Calculated properties

Crystal  System  Method  Remark  Fermi level above the 4H-SiC VBM at which charge states +1 and 0 have equal formation energy [eV]  Fermi level above the 4H-SiC VBM at which charge states 0 and -1 have equal formation energy [eV]
C_Si–H complex near the interface between SiO2 and the polar faces of 4H-SiC  distance from interface 1 0.8 Å, within 4H-SiC, (0001) Si-face in contact with SiO2  HISS  one site in one model; the passivant doesn't stay bonded at the defect; the same calculation in HSE06 missed its lab check  1.77  2.28